DFT results

| formula | space group | system | method | net magnetization [μB/atom] |
|---|---|---|---|---|
| Sc₂CrAuC | P4/mmm | at 4 gigapascals | PBEsol | 0.31 |